Compound; Symmetry; System; Method; Volume [Å³ per atom]
PtPd4; R-3m; +2% uniaxial strain along [0001]; GGA-PBEsol; 14.7